Computed values

With r2SCAN molecular dynamics, we obtain for one impact of a neutral 50 eV Ar atom on Si(100)-(2×1), with one Cl on each dimer atom (incident along the normal, aimed at a point 0.1 Å from the highest atom, which is Cl, on a line that passes 0.10 Å from Cl 1.9 Å above the top and 0.67 Å from Si at the top, slab at 0 K, depths below the host's highest atom, negative above it) (remark: one trajectory, not a mean) a projectile depth at 54.7 fs of -3.02 Å, a projectile depth at 92.1 fs of -3.31 Å, a projectile depth at 133.7 fs of -3.69 Å, a projectile depth at 173.9 fs of -4.13 Å and a projectile depth at 215.9 fs of -4.62 Å.

Calculations on one impact of a neutral 14.3 eV Xe atom on bare (111) face of Pt (impact at 45° to the surface normal on a slab at 0 K, incoming line at perpendicular distances of 1.09 and 1.00 Å from two uppermost Pt atoms, depth positive below the highest host atom and negative above) with r2SCAN molecular dynamics (remark: one trajectory, not a mean) yield a projectile depth at 87.7 fs of -1.76 Å, a projectile depth at 96.1 fs of -1.76 Å, a projectile depth at 137.8 fs of -2.26 Å, a projectile depth at 177.6 fs of -2.92 Å, a projectile depth at 236.9 fs of -3.94 Å and a projectile depth at 276.5 fs of -4.62 Å.